Simulation summary

The neutral Au_Cd defect in monoclinic CsAuCdSe₂ in No. 12 (30-atom supercell, referenced to the pure elements) was studied in mBEEF (remark: doubtful: it includes the strain energy of another functional's geometry), where its energy of formation equals 2.1 eV. Within optPBE-vdW, Pd3PtNi4Ge2Ti2 in I4mm (remark: doubtful: the average over energy may be far from the value at the Fermi level itself, and can even change the other way) is found to have a density of states within about 0.4 eV of the Fermi energy of 0.557 states/eV per atom. NbSe in P-6m2 was studied in MS-PBEl, where its density of states within about 0.4 eV of the Fermi energy equals 0.659 states/eV per atom. Within BEEF-vdW, triclinic MgAu₈Al₂ in No. 2 is found to have a density of states within about 0.4 eV of the Fermi energy of 0.242 states/eV per atom.